Computed values

According to DFT-r2SCAN, rhombohedral Y-Ru-Ir compound Y2RuIr3 (01-12) (R-3m) has a work function Φ of 3.73 eV.
At the DFT-r2SCAN level, orthorhombic iron iridium silicide FeIrSi (013) (Pnma) shows a work function Φ of 4.77 eV.
According to DFT-r2SCAN, orthorhombic Tm-Pd-Ga compound Tm3Pd3Ga8 (121) (Immm) has a work function Φ of 4.20 eV.
According to DFT-r2SCAN, monoclinic Zr3SnC2Sb (001) (P2_1/m) has a work function Φ of 5.21 eV.
At the DFT-r2SCAN level, the (111) surface of Ti2Os4SnSi (P4/mmm) shows a work function Φ of 4.09 eV.
According to DFT-PBEsol, orthorhombic calcium lanthanum germanide CaLaGe3 (170) (Cmcm) has a work function Φ of 3.63 eV.
At the DFT-r2SCAN level, rhombohedral Ti2PS2 (0001) (R-3m) shows a work function Φ of 5.71 eV.
At the DFT-r2SCAN level, the (210) surface of half-Heusler NbCoSb (F-43m) shows a work function Φ of 4.13 eV.